{"formula": "the gas-phase dissociative ionization e⁻ + HOI → OH + I⁺ + 2 e⁻", "xc": "PBE0-D3(BJ)//ωB97X-D3(BJ)", "remark": "not checked against measurements", "thermochemical threshold at 0 K [eV]": 12.31}
{"formula": "dissociative electron attachment to gas-phase BOBr yielding BO⁻ + Br", "xc": "B2GP-PLYP-D3(BJ)//ωB97X-D3(BJ)", "remark": "not checked against measurements", "thermochemical threshold at 0 K [eV]": 1.90}
{"formula": "gas-phase EI fragmentation pathway Sn(SiH₃)₄ + e⁻ → [Sn(SiH₃)₃]⁺ + SiH₃ + 2e⁻", "xc": "CCSD(T)//ωB97X-D3(BJ)", "remark": "not checked against measurements", "thermochemical threshold at 0 K [eV]": 9.56}
{"formula": "gas-phase EI fragmentation pathway NbF₅(PH₃) + e⁻ → [NbF₅]⁺ + PH₃ + 2e⁻", "xc": "r2SCAN-D4//ωB97X-D3(BJ)", "remark": "not checked against measurements", "thermochemical threshold at 0 K [eV]": 13.68}